The Si-Cd pair (Si_Ga–Cd_Ga) in alpha-gallium nitride (charge 0, C1 symmetry, local vibrational mode: the 7th highest of 10 found about its light atoms, mostly of atoms other than the defect's Si, in a phonon gap) was studied in DFT-r2SCAN (remark: its lab check passed, but had no case like this; the defect has a further local mode, which wasn't calculated), where its harmonic ¹⁴N → ¹⁵N isotope shift for an N atom 1.73 Å from the defect Si atom equals -9.8 1/cm.